crystal; symmetry; theory; remark; result
Mn3Ge2; R-3m; r2SCAN; -; computed bandgap 0.0 eV
TiGeO4; #65; r2SCAN; -; incompressibility 241 GPa
BiY2O2; #139; r2SCAN; -; "minimum plasma frequency over polarization directions 0.27 eV; ωp,mid/ωp,max (principal values) 1; fraction of incident solar radiation absorbed by a flat surface 46 %; visible light transmission (VLT) at 10 nm film thickness 95 %; plasmonic quality factor −ε1/ε2 at 633 nm 0.00; spectral reflectance at 633 nm 65 %"
AlZn2CuS4; #82; r2SCAN; -; "ρ_calc 3.83 g/cm3; formation energy ΔEcp relative to the most competing phases 3 meV per atom; cohesive energy (E_coh) 3.75 eV per atom"
Zn2SrSb2; #164; r2SCAN; -; "ρ_calc 5.64 g/cm3; formation energy ΔEcp relative to the most competing phases -41 meV per atom; cohesive energy (E_coh) 2.57 eV per atom; electronic density of states at the Fermi level N(EF) 0.012 per eV per atom"
Sc2OSe2; #14; r2SCAN; -; mean atomic volume 19 Å3/atom
Heusler YCu2In; Fm-3m; r²SCAN, for the best-conducting or the mean polarisation; above a zero of ε1 at 1.72 eV that is too damped to count; ħω_p of the lowest plasmon (most conductive polarisation or polarisation average) 13.14 eV
PtAu2Sn4; R-3m; r²SCAN+rVV10; -; "ρ_calc 11.12 g/cm3; formation energy ΔEcp relative to the most competing phases 57 meV per atom; cohesive energy (E_coh) 4.16 eV per atom; electronic density of states at the Fermi level N(EF) 0.40 per eV per atom"